DFT results

Within GGA-PBE, Na5Cl4Br (R-3m) is found to have a formation energy from the elements of -1.8 eV/atom.
Within MACE-MPA-0 (machine-learned potential), trigonal AlN₃ScY (No. 156) is found to have a formation energy from the elements of -1.5 eV/atom.
Within PET-OMat-S (machine-learned potential), cubic Li₂NdSm (No. 225) is found to have a formation energy from the elements of 0.1 eV/atom.
orthorhombic Hf₃N₅Zr₂ (No. 71) was studied in rev-vdW-DF2 (remark: doubtful: it includes the strain energy of another functional's geometry), where its formation energy from the elements equals -2.0 eV/atom.